compound & symmetry & functional & bulk modulus [GPa] \\
\hline
orthorhombic HfRhSi & Pnma & DFT-PBEsol & 205 \\
cubic IrGe$_{32}$Si$_{31}$ & P-43m & DFT (r2SCAN) & 85 \\
tetragonal ZnMnSnO$_4$ & P4$_1$22 & r2SCAN+U & 154 \\
YNiSi3 & Cmmm & DFT (r2SCAN) & 128 \\
hexagonal NaEuHg$_6$ & P-6m2 & DFT (r2SCAN) & 35 \\
Ca3Ga3N5 & P-1 & DFT (r2SCAN) & 110 \\
famatinite-type In$_{0.75}$Ga$_{0.25}$As & I-42m & r2SCAN+rVV10 & 63 \\
tetragonal La$_4$Bi$_2$Te & I-42d & r2SCAN+rVV10 & 57 \\
orthorhombic Ca$_2$CrO$_4$ & Pnma & r2SCAN+U & 92 \\
rhombohedral Ti$_4$V$_7$WO$_{28}$ & R3 & DFT (r2SCAN) & 62 \\
tetragonal MnGaSn & P4/nmm & DFT (r2SCAN) & 66 \\
CaFeC & P4/nmm & r2SCAN+rVV10 & 64 \\